First-principles data

Crystal, Space group, Case, experimental value, Functional, Remark, Result
sodium zinc cadmium sulfide Na4ZnCdS4, "I222, No. 23", "(001) surface, 5.4 Å film", -, PET-MAD-S 1.6+D3(BJ) (machine-learned potential), -, surface energy γ 0.45 J/m2
intermetallic BaSrPb6, "Fm-3m, No. 225", -, -, PET-OMAD-S (machine-learned potential), -, heat of formation -0.38 eV atom⁻¹
S, "Pm-3m, No. 221", -, "S (octahedral (orthorhombic), Fddd): density = 2.07 g/cm³ (273 K)", LDA, -, lattice parameter along the a axis 2.526 Å; density ρ 3.302 g/cc; mean nearest-neighbour (NN) spacing 2.526 Å; mean nearest-neighbour (NN) distance of sulfur for a coordination number of 6 2.526 Å
wurtzite ZnTe, "P63mc, No. 186", "(10-10) surface, 11.1 Å film", "ZnTe (F-43m): surface energy = 0.56 J/m² ((110) face, fracture energy, fracture experiments)", GGA-PBE, doubtful: it includes the strain energy of another functional's geometry, surface energy γ 0.21 J/m2
chalcopyrite AgInSe2, -, "(110) surface, 8.6 Å film", "bulk AgInSe2 (chalcopyrite, I-42d): band gap = 1.24 eV", GGA-PBE, -, "calculated direct gap Eg,dir 1.153 eV"
Ge4O2SeTe, "Pm, No. 6", -, -, rVV10, -, largest normal-mode wavenumber at the simulation cell's Brillouin-zone center 517.4 cm-1
intermetallic CuSn4, -, "(110) surface slab, about 8 Å thick, with Al for the outermost Sn", -, r²SCAN, -, E_vac − EF 4.30 eV
WMoSe4, -, sheet, -, GGA-PBEsol, -, E_vac − E_CBM 5.03 eV
body-centered tetragonal ZnO, -, "(100) surface, 5.5 Å film", ZnO (P63mc): electron affinity = 4.5 eV, r²SCAN, -, E_vac − E_CBM 3.61 eV
yttrium scandium aluminum nitride YSc4AlN6, "Cm, No. 8", -, -, MACE-MPA-0 (machine-learned potential), -, atomic volume 11.7 A^3/atom
cobalt nickel silicide CoNiSi4, "P4/mmm, No. 123", under -1% of biaxial strain in the (001) plane, -, GGA-PBEsol, -, density of states within about 0.4 eV of the Fermi energy 0.183 states/eV per atom
Na6AsPSe8, "P-4, No. 81", -, -, revPBE, -, average electron effective mass 0.52 m_0
CSi5, P3m1, -, -, LDA, doubtful, density of states within about 0.4 eV of the Fermi energy 0.112 states/eV per atom
δ′-Ti2N, -, "(110) surface, 4.4 Å film", -, GGA-PBE, -, density of states within about 0.2 eV of the Fermi energy 1.230 states/eV per atom
GeSiO4, "Pc, No. 7", -, -, HSE06@PBE, -, calculated maximum bandgap in the neighbourhood of the Fermi energy 5.895 eV; calculated E_LUMO − E_HOMO 5.895 eV
wurtzite GaP, P63mc, "(10-10) surface, 6.7 Å film", GaP (F-43m): electron affinity = 4 eV (300 K), HSE06@PBE, -, E_vac − E_CBM 3.51 eV
Y2O3, Pccn, "(010) surface, 12.1 Å film", "Y2O3 (cubic, Ia-3): mean surface energy = 1.66 J/m² (surface enthalpy)", GGA-PBE, doubtful: it includes the strain energy of another functional's geometry, surface energy γ 0.42 J/m2
In2NAs, "P3m1, No. 156", "Cd_In (4-fold site), 25% Cd", -, GGA-PBE, -, lattice parameter along the a axis 3.794 Å; unit cell dimension c 6.944 Å; average distance from the dopant atom to the nearest neighboring atom 2.234 Å; change in cell volume per atom -2.833 %
mercury cadmium telluride Hg2CdTe3, "C2, No. 5", -, -, mBJ, -, calculated band-gap energy 1.06 eV
MgSiO3, "C2/m, No. 12", "(100) surface, 10.3 Å film", -, GGA-PBEsol, -, ionization energy 6.53 eV
vanadium rhenium boride VReB4, "P-6m2, No. 187", "(11-20) surface, 7.1 Å film", -, GGA-PBEsol, -, density of states within about 0.2 eV of the Fermi energy 0.434 states/eV per atom
zirconium titanium carbide ZrTiC2, "R-3m, No. 166", "Ti_Zr[0], 28-atom cell", -, revPBE, -, density of states within about 0.4 eV of the Fermi energy 0.165 states/eV per atom
tin silicide SnSi3, "P3m1, No. 156", "(11-20) surface, 6.0 Å film, hydrogen-capped", -, GGA-PBEsol, -, ionization energy 5.10 eV
MgSnAs2, R3m, -, -, RPBE, -, Hill-averaged shear modulus GH 17.44 GPa; E_VRH 45.50 GPa; C11 71.59 GPa; C12 35.02 GPa; C13 19.61 GPa; C33 61.73 GPa